{"compound": "reduced-density amorphous InGaZnO4 (ρ = 5.53 g cm⁻³)", "system": "O atom (bonded to 1 Ga and 2 Zn; to 1 Ga and 3 Zn without the defect; 3.59 Å from the defect) at interstitial H (charge -1; as H on metal; nearest metals Zn at 1.6 Å, Zn at 1.7 Å, In at 2.3 Å, Ga at 3.3 Å and Zn at 3.5 Å)", "method": "LAK on r2SCAN geometries", "remark": "such values missed their lab check; a learned potential made the glass; usually not the lowest form at this charge", "¹⁷O QCC (C_Q) [MHz]": 3.41}